When a Se–H defect pair (Se_{Si}–H_{i}) in diamond cubic elemental silicon (space group Fd-3m) (charge 0, spin 1/2, about C3v symmetry, nucleus: Si with 4 Si at 2.35 to 2.36 Å, 3.76 Å from the atom with the most spin, mean of 6 alike) is calculated with r²SCAN on HSE06 geometries (remark: the cell is far too small for this state; the isotropic part lacks core polarization), the ²⁹Si Fermi contact term is -20.3 MHz and the anisotropic part b of the silicon-29 hyperfine interaction (where A∥ = a + 2b) is -1.03 MHz.
We ran r²SCAN on HSE06 geometries on substitutional B on the Si site neighboring substitutional vanadium on the Si site in 4H-carborundum (space group P63mc) (4H polytype, charge -1, spin 1/2, on the hexagonal site of Si and the quasi-cubic site of Si, about C1 symmetry, nucleus: Si with 4 C at 1.85 to 1.89 Å, 3.11 Å from the atom with the most spin) (remark: the isotropic part lacks core polarization) and found that its ²⁹Si Fermi contact term is -40.0 MHz and its anisotropic part b of the silicon-29 hyperfine interaction (where A∥ = a + 2b) is -2.05 MHz.